Calculated properties

Calculations on an O atom (in C3NiO3; bonded to C; one of 3 alike) of the adsorbed product of the step Ni(CO)4 → Ni(CO)3* + CO on hydroxylated α-Al₂O₃(0001) slab carrying 15.3 bridging OH groups per square nanometer of surface (adsorbed at an areal density of 0.73/nm²) with r²SCAN ΔSCF on r²SCAN+rVV10 geometries (remark: not checked against measurements; the product may have lower forms; less sure, as electrons probably drifted into a level that the hole pulls down) yield an O 1s binding energy minus that of O bonded to C in gaseous Ni(CO)₄ of -2.14 eV and a final-state relaxation contribution to the O 1s chemical shift from oxygen bonded to carbon in the free Ni(CO)₄ molecule of -1.00 eV.